Computed values

Formula; Space group; System; Theory; Remark; Result
CaAsP; Pm, #6; -; vdW-DF2; doubtful: the cells may differ in a second way, such as a distortion that only some of them made, so their differences needn't come from the stated change; alloy formation enthalpy from the P21/m parent compounds CaAs2 and CaP2 25.04 meV/atom
HfNiGe; Pnma, #62; -; DFT-HSE06; -; DOS near E_F (about ±0.4 eV) 0.167 states/eV per atom
Sc2Ga5Al; Pbam, #55; -; r²SCAN+SOC; -; DOS near E_F (about ±0.4 eV) 0.345 states/eV per atom
CaYZn10; Pmmm, #47; -; DFT-r2SCAN; -; "lattice constant a 4.154 Å; unit cell dimension b 5.293 Å; cell parameter along the c axis 9.199 Å"
NaAgGa2Se4; I-4; -; SOGGA; doubtful; total (electronic + ionic) dielectric constant 10.2
YPt2In; P21/m, #11; -; DFT-r2SCAN; -; atomic volume 20.2 A^3/atom
ScSe; P63/mmc; neutral Se vacancy, 36-atom cell, Sc-rich; DFT-r2SCAN; doubtful: it includes the strain energy of another functional's geometry; formation energy E_f 0.99 eV
VHfTaC3; I4mm; (110) surface, 4.4 Å film; DFT-PBEsol; -; surface energy γ 1.83 J/m²
Cu4Hg2Sn2Te7I; P1, #1; closely spaced dopants; SevenNet-0 (machine-learned potential); -; pair interaction energy (negative = attractive) -0.007 eV
Mg4In2N; I41/amd; (110) surface, 7.7 Å film; DFT-HSE06; doubtful: it includes the strain energy of another functional's geometry; surface energy γ 1.00 J/m²
CsRbO; R3m, #160; -; DFT-PBEsol; -; heat of formation -1.01 eV atom⁻¹
CsCrSe2; R3m, #160; -; DFT-HSE06; -; "G_H 28.04 GPa; E_Hill 69.71 GPa; C11 84.17 GPa; C12 25.48 GPa; C13 23.15 GPa; C33 95.79 GPa"
NbAuAl; P-6m2, #187; Ge substituting for Al, 1 out of 12; DFT (LDA); -; DOS near E_F (about ±0.4 eV) 0.663 states/eV per atom
Ti2Si3C5; I-4m2, #119; Hf substituting for Ti, 1 out of 10; r²SCAN+D3(BJ); doubtful: the cell isn't fully relaxed; substitution energy 0.19 eV
Fe8N; -; film with its surfaces parallel to the (101) planes, ~8 Å thick; DFT-HSE06; -; computed energy gap 0.00 eV
Fe12GaGe3; Imm2, #44; -; PET-OMat-S (machine-learned potential); -; heat of formation -0.10 eV atom⁻¹
SiWO5; C2/c, #15; Sb substituting for Si, 1 out of 4; DFT (LDA); -; "total spin moment m_s of the cell 0.998 μB; largest single-site spin moment (m_max) 0.153 μB"
ZrTiI4; -; neutral Zr monovacancy in a sheet, periodic cell with 36 atoms; DFT-PBEsol; -; electron affinity 3.98 eV
Ca3Cu2O4Cl2; I4/mmm, #139; P substituting for O, with 25% phosphorus; DFT-r2SCAN; -; DOS near E_F (about ±0.4 eV) 0.319 states/eV per atom
Ge2Si2C; Imm2, #44; -; DFT-PBEsol; without LO-TO splitting; highest optical phonon frequency at Γ 565 1/cm
orthorhombic CsMnO4; Pnma; (001) surface, 11.9 Å film; r²SCAN+rVV10; -; computed E_g^dir 2.375 eV
Ti5O; C2/c; -; HSE12; -; DOS near E_F (about ±0.4 eV) 0.408 states/eV per atom
YNiZn4; P-6m2, #187; -; BEEF-vdW; -; DOS near E_F (about ±0.4 eV) 0.549 states/eV per atom
Ta2W2S3Se5; P3m1, #156; neutral Se monovacancy (site 1 of 5), periodic cell with 48 atoms; rVV10; -; DOS near E_F (about ±0.4 eV) 0.399 states/eV per atom
CsRb3Li2Sb2; Pm, #6; -; DFT-r2SCAN; -; "volumetric mass density 3.295 g cm⁻³; mean nearest-neighbour (NN) spacing 3.222 Å; lattice constant a 6.950 Å; unit cell dimension b 6.557 Å; cell parameter along the c axis 7.366 Å; conventional unit cell angle β 103.8 deg"
Zn2TiO4; P4322, #95; Ta substituting for Ti, 1 out of 4; DFT-r2SCAN; -; substitution energy 1.46 eV
TeSe2; -; Cl substituting for Se in a sheet, 1 in 24; DFT-HSE06; doubtful; vacuum work function 5.36 eV
VPt14Zn; P4/mmm, #123; Au substituting for Pt (site 1 of 5), 1 out of 28; DFT-r2SCAN; -; substitution energy 0.00 eV
MnNi5Zn6 (001); Immm, #71; film 16.9 angstroms in thickness; DFT-r2SCAN; -; surface energy γ 1.79 J/m²
Y2GaSnGe; Cm; -; DFT-PBEsol; -; bulk modulus 75 GPa
NiBi2; Pa-3; (110) surface, 6.9 Å film; vdW-DF3-opt1; -; vacuum work function 4.26 eV
LaAuSn; P63mc; (11-20) surface, 9.5 Å film; DFT-PBEsol; -; surface energy γ 1.18 J/m²